Computed values

r2SCAN+rVV10 run on vitreous As₂Se₃, reaction Se-Se + H2O → Se-OH + H-Se of one molecule with one Se-Se bond, at one 2.31 Å bond picked as typical, with the attacked Se bonded to 1 Se and 1 As, and the leaving Se to 1 Se and 1 As at an angle of 103° to the bond, with the molecule beside it, before it reacts (remark: a learned potential made the glass) finished: distance between the attacked and leaving Se atoms = 2.32 angstrom, Se–O distance (attacked atom to the molecule's O) = 3.30 angstrom, d(O_molecule–H_transferred) = 0.98 angstrom, Se(leaving)–H(transferred) distance = 3.34 angstrom